{"compound": "silyl-transfer reaction MoO2I2 + SiH2Cl2 → MoO2(SiHCl2)I + HI in the gas phase", "method": "ωB97X-D3(BJ)", "remark": "a species has a lower, rearranged form", "Mo-Si distance (new bond in the first product) [Å]": 2.53, "Mo-Si Mayer bond order (new bond in the first product)": 0.88, "Hirshfeld charge on the Mo in the first product [e]": 0.70}
{"compound": "silyl-transfer reaction MoOCl3 + Si2Cl6 → MoO(SiCl3)Cl2 + SiCl4 in the gas phase", "method": "ωB97X-D3(BJ)", "Mo-Si distance (new bond in the first product) [Å]": 2.47, "Mo-Si Mayer bond order (new bond in the first product)": 0.96, "Hirshfeld charge on the Mo in the first product [e]": 0.63, "Si-Cl distance (new bond in the second product) [Å]": 2.02, "Si-Cl Mayer bond order (new bond in the second product)": 1.25, "Hirshfeld charge on the Si in the second product [e]": 0.34}